Calculated properties

LiLuO2 (space group I41/amd) by DFT-r2SCAN => electronic permittivity 3.65, lowest optical vibration 119 cm⁻¹, highest vibration at Γ, with the longitudinal shift 681 cm⁻¹, frequency of Li in step with its own copies 285 cm⁻¹
MgF<sub>2</sub> (space group C2/m, monoclinic) by DFT-r2SCAN => electronic permittivity 1.77; vs observed: MgF2 (rutile, P42/mnm): electronic permittivity = 1.91